Computed values

B substituted at the Ti position in non-crystalline TiN, sample mean, one value per site
functional: PBEsol on r2SCAN geometries
remark: not checked against measurements; a learned potential made the glass; some hops differ from the host atom's; only 2 sites gave a value; sites were chosen for an easy hop of the host's atom
energy gained on bringing a Ti vacancy from far away to a neighbouring site: 0.32 eV
activation energy offset from titanium self-diffusion by vacancy hopping (migration energy difference minus vacancy binding energy): -0.38 eV

Na substituted at the Ti position in non-crystalline Ti47N33O20, sample mean, one value per site
functional: PBEsol on r2SCAN geometries
remark: not checked against measurements; a learned potential made the glass; sites were chosen for an easy hop of the host's atom
energy gained on bringing a Ti vacancy from far away to a neighbouring site: -0.22 eV
jump barrier into an adjacent titanium vacancy: 0.30 eV
activation energy offset from titanium self-diffusion by vacancy hopping (migration energy difference minus vacancy binding energy): -0.51 eV

Nb substituted at the Ti position in non-crystalline Ti35Al15N50, sample mean, one value per site
functional: PBEsol on r2SCAN geometries
remark: not checked against measurements; a learned potential made the glass; sites were chosen for an easy hop of the host's atom
energy gained on bringing a Ti vacancy from far away to a neighbouring site: 0.13 eV
jump barrier into an adjacent titanium vacancy: 0.67 eV
activation energy offset from titanium self-diffusion by vacancy hopping (migration energy difference minus vacancy binding energy): 0.02 eV

Zr substituted at the Ti position in non-crystalline TiSi, sample mean, one value per site
functional: r2SCAN
remark: not checked against measurements; a learned potential made the glass; sites were chosen for an easy hop of the host's atom
energy gained on bringing a Ti vacancy from far away to a neighbouring site: 0.21 eV
jump barrier into an adjacent titanium vacancy: 1.02 eV
activation energy offset from titanium self-diffusion by vacancy hopping (migration energy difference minus vacancy binding energy): -0.16 eV